## DyMn6Sn6 [P6/mmm], (0001) surface
RPBE results
E_ad of H using RPBE: -0.53 eV
E_ad of N using RPBE: -0.28 eV
difference in energy of adsorption (H minus N) at the GGA-RPBE level: -0.254 eV